Computed values

- dried amorphous SiO2, with strained, exposed Si and 1.4 free OH per nm², reaction Ru(EtCp)2 → RuC14H17* + H* (Ru(EtCp)2 = bis(ethylcyclopentadienyl)ruthenium) at a full inhibitor layer of aniline (bound by aniline → C6H6N* + H*; 1.4 per nm²), less one molecule per cell,, 1.45 nm² cell: ωB97M-V//r2SCAN+rVV10 (remark: not checked against measurements; one patch of a glass that a learned potential made; the slab has a lower form) final-state energy with products adsorbed, relative to reactants at infinite separation -2.17 eV
- clean TiN(100), reaction [C2H5S]* + Ru(tmm)(CO)3 → [C2H5S]Ru(tmm)(CO)2* + CO (Ru(tmm)(CO)3 = tricarbonyl(trimethylenemethane)ruthenium) at a full inhibitor layer of diethyl disulfide (bound by Et2S2 → 2 C2H5S*; 2.8 per nm²), less one molecule per cell,, 1.78 nm² cell, gas at 10 Pa: transition-state theory on r2SCAN+rVV10 (remark: not checked against measurements; a higher saddle may lie on the way; from a constrained structure, not a true saddle; with estimated vibrations) kB T² d ln k/dT for the reaction from the adsorbed state at 250 °C 2.63 eV, log10(A / s⁻¹) for the reaction from the adsorbed state at 250 °C 13.1, log10[k(250 °C)/s⁻¹] for the adsorbed precursor state reacting -12.3, log10 γ (γ = reaction probability per collision) at 250 °C -21.9
- bare W(110) surface, reaction [C6H6N]* + WF6 → F* + [C6H6N]WF5* at a full inhibitor layer of aniline (bound by aniline → C6H6N* + ½ H2; 2.7 per nm²), 1.48 nm² cell: r2SCAN+rVV10 (remark: not checked against measurements; from a constrained structure, not a true saddle) TS energy relative to separated reactants 0.01 eV
- bare Ru(0001), reaction Ru(tmm)(CO)3 → C7H5O3Ru* + H* (by C-H scission; Ru(tmm)(CO)3 = tricarbonyl(trimethylenemethane)ruthenium) at a full inhibitor layer of butylphosphonic acid (bound by BuPO3H2 → PC4H10O3* + ½ H2; 5.7 per nm²), less one molecule per cell,, 1.57 nm² cell: optB88-vdW//r2SCAN+rVV10 (remark: not checked against measurements; the reference layer relaxed to a lower form; the top may be a constrained point on the way into the layer) activation barrier relative to the adsorbed state 2.31 eV
- amorphous HfO2 with 6.7 OH per nm², ZrCl4 adsorbed on a full inhibitor layer of butanethiol (bound by BuSH + OH* → C4H9S* + H2O; 3.3 per nm²), 1.19 nm² cell: HSE06-D3(BJ)//r2SCAN+rVV10 (remark: not checked against measurements; includes a rearrangement of the surface; one patch of a glass that a learned potential made) molecular adsorption energy (negative if bound) -1.71 eV
- bare Cu(111), (2,4-dimethylpentadienyl)(ethylcyclopentadienyl)ruthenium adsorbed on a full inhibitor layer of acetylacetone (enol) (bound by Hacac → C5H7O2* + ½ H2; 2.7 per nm²), less one molecule per cell,, 1.48 nm² cell: optB88-vdW//r2SCAN+rVV10 (remark: not checked against measurements) molecular adsorption energy (negative if bound) -1.31 eV
- amorphous WO3 with 4.1 OH per nm² (a model of tungsten's native oxide), carrying the product of O-H* + Mo(NtBu)2(NMe2)2 → O-Mo(NtBu)2(NMe2)* + HNMe2, reaction Mo(NtBu)2(NMe2)* + H2 → MoH(NtBu)(NHtBu)(NMe2)*, 1.46 nm² cell: r2SCAN+rVV10 (remark: not checked against measurements; one patch of a glass that a learned potential made; the precursor's own reaction is doubtful) activation barrier relative to the adsorbed state 1.63 eV, TS energy relative to separated reactants 1.52 eV, final-state energy with products adsorbed, relative to reactants at infinite separation -0.21 eV
- amorphous Si3N4 with 4.3 NH2 and 4.3 NH per nm², reaction Ru(acac)2(CO)2 → Ru(acac)2(CO)* + CO (Ru(acac)2(CO)2 = bis(acetylacetonato)dicarbonylruthenium), 2.33 nm² cell: rev-vdW-DF2//r2SCAN+rVV10 (remark: r2SCAN+rVV10 missed its lab check on barriers; its edge-sharing tetrahedra may be unusually reactive; one patch of a glass that a learned potential made; the saddle may be that of another motion; the slab has a lower form) activation barrier relative to the adsorbed state 2.02 eV, TS energy relative to separated reactants 1.15 eV
- bare Co(0001) surface, reaction Hf(NMe2)4 → C8H23HfN4* + H* (by C-H scission; Hf(NMe2)4 = tetrakis(dimethylamido)hafnium) at a full inhibitor layer of butylphosphonic acid (bound by BuPO3H2 → PC4H10O3* + ½ H2; 5.4 per nm²), 1.47 nm² cell, gas at 10 Pa: transition-state theory on rev-vdW-DF2//r2SCAN+rVV10 (remark: not checked against measurements; a surface atom is drawn up, over an unknown barrier; from a constrained structure, not a true saddle; with estimated vibrations) log10[k(250 °C)/s⁻¹] for the adsorbed precursor state reacting -57.0
- dimerized Si(100)-(2×1) slab bearing one NH₂ per dimer along one side of the row and one H per dimer along the other, reaction Si-H* + Ru(tmm)(CO)3 → Si-Ru(CO)3(tmm·H)* (Ru(tmm)(CO)3 = tricarbonyl(trimethylenemethane)ruthenium), 1.18 nm² cell: ωB97M-V//r2SCAN+rVV10 (remark: not checked against measurements) final-state energy with products adsorbed, relative to reactants at infinite separation -0.59 eV
- wurtzite CoO(0001) with 5.7 bridging OH per nm² (a model of cobalt's native oxide), HfCl4 adsorbed on a full inhibitor layer of (dimethylamino)trimethylsilane (bound by SiMe3(NMe2) + H* → SiC3H9* + C2H7N; 2.8 per nm²), 1.40 nm² cell: r2SCAN+rVV10 shortest Hf–H distance between the molecule and an inhibitor (Hf in the molecule, H in the inhibitor) 2.99 Å, height of the precursor's Hf relative to the undisturbed layer's topmost non-H atom 3.5 Å, net Bader charge of the adsorbed molecule 0.00 e
- amorphous Al₂O₃ with 7.2 OH per nm² after RuCp2 chemisorption by O-H* + RuCp2 → O-Ru(C₅H₅)* + CpH, reaction Ru(C5H5)* + H2 → RuH* + CpH, 1.11 nm² cell, gas at 10 Pa: transition-state theory on r2SCAN+rVV10 (remark: not checked against measurements; a bond of the adsorbed molecule is much longer than in the gas; a lower path may exist; one patch of a glass that a learned potential made; the product can fall back, so it assumes a further step that takes 1 s; the slab has a lower form; with estimated vibrations) log10(net TOF / s⁻¹) at 150 °C, without competing reactions -15.1, log10(net TOF / s⁻¹) at 250 °C, without competing reactions -14.4, log10(net TOF / s⁻¹) at 350 °C, without competing reactions -14.0, log10(net TOF / s⁻¹) at 450 °C, without competing reactions -13.7